Computed values

rosiaite-type CaSb₂O₆, (112̄0) facet, 5.3 Å film; DFT-r2SCAN (remark: doubtful: it includes the strain energy of another functional's geometry); specific surface energy: 1.46 J m-2
Fe (Fm3̄m), (111) facet, 3.9 Å film; EAM (force field); specific surface energy: 1.43 J m-2; vs experiment: Fe (α (bcc), Im-3m): mean surface energy 2.2 J/m²